Computed values

Q: What does PBEsol ΔSCF on r2SCAN+rVV10 geometries give for a C atom (in C5H12CuNO; bonded to 2 H, N and C) of the adsorbed product of the step O-H* + Cu(dmap)2 → O-Cu(dmap)* + Hdmap (dmap = 1-dimethylamino-2-propoxo) on α-cristobalite SiO₂ (101) with silanol number αOH = 4.9 nm⁻² (single silanols) (areal coverage of 0.61 per square nanometer) (remark: not checked against measurements; the product may have lower forms)?
A: The ΔBE(C 1s) vs. gas-phase CH₄ (reference C bonded to 4 H) is 1.15 eV.